Simulation summary

Q: What does r²SCAN give for FeZnCu₄Ge₂S₈ (Amm2)?
A: The energy above the ground-state hull is 2 meV/atom, the energy of cohesion is 3.84 eV/atom and the density ρ is 4.37 g/cc.